Simulation summary

When gaseous ScI2⁺ (singlet, cation of: scandium diiodide) is calculated with ωB97X-D3(BJ), the Hirshfeld partial charge on scandium is 0.90 e and the Hirshfeld atomic charge of each I is 0.05 e.